DFT results

Compound & Space group & Case & Functional & Remark & Effective mass of electrons [mₑ] \\
\hline
Ag2ClI & I-42d & - & PBEsol+D3(BJ) & doubtful: it relaxed to a cell whose proportions differ from the given one's by over 8% & 0.21 \\
LaLu2NbO7 & Cmcm & - & DFT-PBEsol & doubtful & 2.05 \\
YScInN3 & Pmmn & - & DFT-PBEsol & - & 0.38 \\
Cs2IBr3 & Cm & - & DFT (r2SCAN) & doubtful & 1.20 \\
monoclinic BaSeP₂O₈ & C2/m & - & sX-LDA & doubtful & 0.96 \\
BaAgCuSeS & C2/m & - & BEEF-vdW & doubtful & 0.25 \\
rhombohedral MgI₂ & R3̄m & sheet, 1 ML & HISS & - & 0.37 \\
monoclinic Al₅NAs₄ & Cm & - & DFT (LDA) & - & 0.12 \\
tetragonal SrCaCr₂O₈ & I4̄m2 & - & DFT-PBEsol & - & 1.32 \\
rhombohedral Na₄AgCl₅ & R3̄m & - & BLYP & - & 0.45 \\
KInP & P-1 & - & DFT (r2SCAN) & doubtful & 0.25 \\
tetragonal B₃N₂P & I4̄m2 & - & HISS & - & 0.42 \\
monoclinic BaCa₃La₂Nb₂O₁₂ & Pm & - & SCAN+rVV10 & doubtful & 1.03 \\
CaSn2S5 & Pmmn & sheet, 2 layers & N12 & - & 0.32 \\
triclinic Mg₂Cd₂AsSe₂I & P1 & - & DFT-PBEsol & - & 0.13 \\
rhombohedral InS & R3̄m & sheet, number of layers: 2 & rVV10 & - & 0.20 \\